When ordered Si$_{1.5}$Ge$_{0.5}$C in Imm2, orthorhombic (-0.8% uniaxial strain along [100]) is calculated with revPBE, the density of states N(E) averaged over approximately E$_{F}$ ± 0.2 eV is 0.134 states/eV per atom.